Computed values

Calculations on CaCo$_4$Sb$_{12}$ (calcium cobalt antimonide) (Im$\bar{3}$, #204) with r2SCAN meta-GGA yield a Ca local moment of 0.06 Bohr magnetons and a Co local moment of 0.49 Bohr magnetons.

Calculations on intermetallic Mn$_3$Ni (P4/mmm, #123) with r2SCAN meta-GGA yield a Ni local moment of 0.93 Bohr magnetons.